Computed values

IrO2, sheet, +2% biaxial strain in its plane
functional: r²SCAN
density of states within about 0.2 eV of the Fermi level: 0.913 states/eV per atom
mean in-plane stress, positive in tension: 3.946 N/m

monoclinic NiPtTi2Si4 (Pm, no. 6)
functional: GGA-PBE
mean distance from the Ti site to its first shell of neighbours: 2.726 Å

D03 GaFe3 (Fm-3m, no. 225)
functional: RPBE
theoretical band gap: 0.00 eV

orthorhombic ordered PtGe0.5Si0.5 (Pmc21, no. 26), (001) in-plane biaxial strain of +2%
functional: GGA-PBEsol
longest distance from Ge to its first shell of neighbours: 2.970 Å
strain normal to the (001) plane: -2.086 %

tetragonal AgNaSe (P4/nmm, no. 129), (001) in-plane biaxial strain of -0.75%
functional: LDA
volume: 20.0 Å³ per atom

trigonal AlW2Hf2C3 (P-3m1, no. 164)
functional: SevenNet-l3i5 (machine-learned potential)
volume: 13.5 Å³ per atom

Ta3WHfC5 (Imm2)
functional: PET-MAD-S 1.6 (machine-learned potential)
formation energy: -0.63 eV per atom

monoclinic ZnSnSeTe (Pm, no. 6), (001) in-plane biaxial strain of -2%
functional: GGA-PBEsol
volume: 27.0 Å³ per atom

H4MgCdO4, sheet, +2% biaxial strain in its plane
functional: r²SCAN
ionization energy: 4.55 eV

hexagonal K3Sb
functional: GGA-PBE
lowest optical phonon at the zone centre (negative if imaginary): 36.23 cm⁻¹

SnGeSb4Te8, sheet, +1.6% uniaxial strain in its plane, at right angles to a shortest lattice vector, other dimensions held
functional: GGA-PBE
remark: doubtful: the k-points may have missed a band edge, or a crossing of bands
ionization energy: 5.13 eV

cubic MgHgPtGd (F-43m, no. 216), at 4.5 GPa
functional: GGA-PBE
theoretical band gap: 0.00 eV